compound  symmetry  case  method  As-O bond length (3 nearest O atoms) [Å]  As-Zn bond length (3 nearest Zn atoms) [Å]
ZnInGaO4  R3m  As interstitial, ordered cell, defect charge +3  DFT (r2SCAN)  1.82  2.54